## MoTiN2 (P-6m2)
PET-MAD-S 1.6 (machine-learned potential) results
c44: 170.8 GPa

## HfWO4 (I-4m2)
PET-OMat-S (machine-learned potential) results
remark: doubtful: it relaxed to a cell whose proportions differ from the given one's by over 8%
c44: 11.72 GPa
Voigt-Reuss-Hill Poisson ratio ν_VRH: 0.411

## AlTaCSi (No. 160)
PET-OMat-S (machine-learned potential) results
c44: 72.40 GPa
Voigt-Reuss-Hill Poisson ratio ν_VRH: 0.280
speed of sound (longitudinal, polycrystalline): 5.941 km/s
shear sound speed (polycrystalline): 3.287 km/s
Debye characteristic temperature from elastic data: 458.9 K

## TaMoN2 (No. 187)
PET-OMAD-S (machine-learned potential) results
c44: 160.3 GPa
Voigt-Reuss-Hill Poisson ratio ν_VRH: 0.277
speed of sound (longitudinal, polycrystalline): 6.756 km/s
shear sound speed (polycrystalline): 3.753 km/s
Debye characteristic temperature from elastic data: 572.7 K

## Zn2TiSiO6 (No. 123)
SevenNet-l3i5 (machine-learned potential) results
c44: 72.09 GPa

## SiMoN2 (No. 166)
PET-OMAD-S (machine-learned potential) results
c44: 213.4 GPa
Voigt-Reuss-Hill Poisson ratio ν_VRH: 0.207
speed of sound (longitudinal, polycrystalline): 9.265 km/s
shear sound speed (polycrystalline): 5.631 km/s
Debye characteristic temperature from elastic data: 897.8 K

## simple cubic germanium
SCAN results
c44: 15.06 GPa

## rutile hafnium oxide (No. 136)
CHGNet 0.3.0 (machine-learned potential) results
c44: 81.27 GPa
Voigt-Reuss-Hill Poisson ratio ν_VRH: 0.327
lab value: HfO2 (phase not stated): Poisson's ratio = 0.25 (bulk value)

## In5P3As2 (No. 160)
PET-OMat-S (machine-learned potential) results
c44: 25.33 GPa

## palladium (Pd) (No. 225)
GGA-PBEsol results
c44: 76.21 GPa
lab value: C44 = 71.73 GPa (fcc, single crystal, 300 K, adiabatic)

## Li2GeMoO6 (R-3)
PET-OMat-S (machine-learned potential) results
c44: 111.6 GPa
Voigt-Reuss-Hill Poisson ratio ν_VRH: 0.218
speed of sound (longitudinal, polycrystalline): 7.794 km/s
shear sound speed (polycrystalline): 4.678 km/s
Debye characteristic temperature from elastic data: 720.8 K

## TiInO3 (R3c)
PET-OMat-S (machine-learned potential) results
c44: 51.67 GPa
Voigt-Reuss-Hill Poisson ratio ν_VRH: 0.313
speed of sound (longitudinal, polycrystalline): 5.621 km/s
shear sound speed (polycrystalline): 2.932 km/s
Debye characteristic temperature from elastic data: 427.0 K